DFT results

Ru(tmm)(CO)3 adsorbed on Ru(0001) precovered with 5.0 O per nm², 1.59 nm² cell, tmm: trimethylenemethane by rev-vdW-DF2 => shortest ruthenium-ruthenium bond from adsorbate to surface 2.71 Å, minimum adsorbate–surface C–Ru distance 1.99 Å, maximum Ru-C bond length within the adsorbate 2.24 Å, maximum C–C bond distance in the adsorbate 1.49 Å, maximum C-O bond length within the adsorbate 1.21 Å